Simulation summary

According to r2SCAN+rVV10, ordered PdSe0.75S1.25 (P3m1, no. 156) (remark: doubtful: it includes the strain energy of another functional's geometry) has a formation energy of -0.32 eV/atom.
At the PBEsol level, GaLuY2O (P4/mmm, no. 123) (at 15 GPa) shows a theoretical energy band gap of 0.00 eV.
According to HSE06, Ta2Hf2CN2 (Imm2, no. 44) has a Debye characteristic temperature from elastic data of 470.7 K.
According to r²SCAN, Na3TeF (Pm-3m, no. 221) has a lowest zone-centre optic mode frequency (negative when imaginary) of 112.7 cm^-1.